Computed values

r²SCAN+DMFT at 600 K with a fixed double counting run on Mn-Co compound MnCo₂ in P-3m1, double counting: fixed, kelvin: 600 finished: magnetic ions' share of the states at the poorer edge of the gap by DMFT, taken as 0 if there is no gap or a wide band sets it = 0.00 %
r²SCAN+DMFT at 600 K run on Ca2CoTeO6 in P21/c, double counting: following, kelvin: 600 finished: magnetic ions' share of the states at the poorer edge of the gap by DMFT, taken as 0 if there is no gap or a wide band sets it = 49 %
r²SCAN+DMFT at 600 K with a fixed double counting run on MnNi7 in Fm-3m, double counting: fixed, kelvin: 600 finished: magnetic ions' share of the states at the poorer edge of the gap by DMFT, taken as 0 if there is no gap or a wide band sets it = 0.00 %
r²SCAN+DMFT at 600 K with a fixed double counting run on MnSn2 in I4/mcm, double counting: fixed, kelvin: 600 finished: magnetic ions' share of the states at the poorer edge of the gap by DMFT, taken as 0 if there is no gap or a wide band sets it = 0.00 %
PBEsol+DMFT at 600 K run on FeSb2O6 in P42/mnm, double counting: following, kelvin: 600 finished: magnetic ions' share of the states at the poorer edge of the gap by DMFT, taken as 0 if there is no gap or a wide band sets it = 11 %
r²SCAN+DMFT at 600 K with U = 5.8 eV and J = 0.1 eV run on strontium vanadium oxide (SrV₂O₅) in Pmmn, u: 5.8, j: 0.1, double counting: following, kelvin: 600 finished: magnetic ions' share of the states at the poorer edge of the gap by DMFT, taken as 0 if there is no gap or a wide band sets it = 86 %
r²SCAN+DMFT at 600 K with a fixed double counting run on cubic perovskite strontium ferrate(IV), double counting: fixed, kelvin: 600 finished: magnetic ions' share of the states at the poorer edge of the gap by DMFT, taken as 0 if there is no gap or a wide band sets it = 0.00 %
r²SCAN+DMFT at 600 K with a fixed double counting run on hcp iron, double counting: fixed, kelvin: 600 finished: magnetic ions' share of the states at the poorer edge of the gap by DMFT, taken as 0 if there is no gap or a wide band sets it = 0.00 %